Calculated properties

Calculations on a pair made of lutetium substituting for hafnium and scandium substituting for hafnium in monoclinic hafnium(IV) oxide with PBE0 (remark: the host may rearrange around Lu_Hf–Sc_Hf(+2); the host may rearrange around Sc_Hf(+1)) yield an E$_b$ (energy cost of separating the pair) for Lu$_{Hf}$ (q = +1) + Sc$_{Hf}$ (q = +1) → (Lu$_{Hf}$–Sc$_{Hf}$) (q = +2) of 0.91 eV.